DFT results

With ωB97M(2)//PBE0-D3(BJ), we obtain for the gas-phase reaction [Ba(OEt)2]2 → 2 Ba(OEt)2 (remark: not checked against measurements) a dissociation enthalpy at 298 K of 213.0 kJ/mol.